## the aqueous cleavage of the Si-O bond of Si(OH)3-OSi(OH)3 (a cluster model of SiO2) by water (helped by H3PO4), 3 further explicit waters, etchant at 1 mol/L, associative path
ωB97M-V/SMD//B3LYP-D4 results
remark: this method missed its lab check; a structure keeps a stray imaginary mode
ΔG of the second intermediate vs. separated reactants (adduct, 25 °C): 77.4 kJ mol⁻¹

## HF/AcOH-induced Si–O scission in Si(OH)3-OSiH3 (a cluster mimicking SiO2) in aqueous medium, 3 further explicit waters, etchant at 1 mol/L, its parts already together, associative path
PBE0-D3(BJ)/SMD//B3LYP-D4 results
remark: this method missed its lab check; a structure keeps a stray imaginary mode
ΔG of the second intermediate vs. separated reactants (adduct, 25 °C): 20.4 kJ mol⁻¹